trigonal AlB5N4P2 (space group P3m1, no. 156) | rVV10 | heat of formation: -0.11 eV/atom
orthorhombic TaVN2 (space group Imm2, no. 44) | revPBE (remark: doubtful: it includes the strain energy of another functional's geometry) | heat of formation: -0.98 eV/atom
trigonal ScGe2SbSe5 (space group P3m1, no. 156) | LDA | heat of formation: -0.64 eV/atom
monoclinic GeSi2N4 (space group Pm, no. 6) | LDA (remark: doubtful: it includes the strain energy of another functional's geometry) | heat of formation: -1.02 eV/atom
SrBiTe2F, two-dimensional (2D) nanosheet | LAK | heat of formation: -1.70 eV/atom
tetragonal CdFeO2 (space group P4/mmm, no. 123) | rev-vdW-DF2 | heat of formation: -1.03 eV/atom
cubic HgGaAl4Se8 (space group F-43m, no. 216) | LDA (remark: doubtful: it includes the strain energy of another functional's geometry) | heat of formation: -0.67 eV/atom
SrMgO2 (space group Pnma) | r²SCAN+D4 (remark: doubtful: it includes the strain energy of another functional's geometry) | heat of formation: -2.96 eV/atom